hexagonal close-packed Al
functional: HSE12s
theoretical band gap: 0.00 eV
lab value: Al (phase not stated): band gap 0 eV (a metal, no gap)